Calculated properties

The (100) surface of CdSn2Te3 in I4/mmm (6.6 Å film) was studied in DFT (PBEsol), where its workfunction equals 4.4 eV. Within hybrid DFT (HSE06), a (0001) film of Ir2In3 (about 11 Å thick) is found to have a workfunction of 4.4 eV. The (10-11) facet of Mg6PtAg2 in P-3m1 (film 3.7 angstroms in thickness) was studied in DFT (r2SCAN) (remark: doubtful), where its workfunction equals 3.3 eV. The (11-20) facet of LaScSe2 in R-3m (film 7.9 angstroms in thickness) was studied in DFT (LDA), where its workfunction equals 3.1 eV. Within r2SCAN+SOC, the (111) surface of TaH2 in Fm-3m (20.8 Å film) is found to have a workfunction of 4.0 eV. The (001) facet of Np2Se5 in P42/nmc (film 15.5 angstroms in thickness) was studied in DFT (r2SCAN) (remark: doubtful: the cells may be in different spin or electronic states, so their differences needn't come from the stated change), where its workfunction equals 4.6 eV. The (100) facet of YScAs in P4/nmm (film 10.2 angstroms in thickness) was studied in DFT (LDA), where its workfunction equals 3.6 eV. A (100) surface slab of Ta6Nb (approximately 10 Å thick, {210} in cubic notation, with hafnium replacing the outermost tantalum) was studied in DFT (PBEsol), where its workfunction equals 3.7 eV.